DFT results

| Crystal | Symmetry | Functional | Remark | Alloy formation enthalpy from the C2/m parent compounds Hf2SnS6 and Hf2TiS6 [meV atom⁻¹] |
|---|---|---|---|---|
| Hf4TiSnS12 | P-1, triclinic | DFT-HSE06 | doubtful: it includes the strain energy of another functional's geometry | 10.96 |